Task: estimate the r2SCAN meta-GGA result for the AgRh2 (01-11) surface (P-3m1, No. 164).
Answer: vacuum work function 4.86 eV

Q: What does HSE06 hybrid DFT give for ZrTi2N4 (Cmcm)?
A: The average volume per atom is 10.2 A^3/atom.

Task: estimate the r2SCAN meta-GGA result for the (001) surface of SrMgCl4 (I41/a).
Answer: valence band maximum below the vacuum level 8.01 eV

Task: estimate the HSE06 hybrid DFT result for BiInS4 (P2/m, No. 10).
Answer: computed band gap 0.08 eV